Simulation summary

trigonal VMoSTe3 (space group P3m1) by PBE -> largest local magnetic moment (spin contribution) 1.280 μB
trigonal Hf2TiO6 (space group P-3m1) by LDA (VWN) -> computed bandgap energy 1.7 eV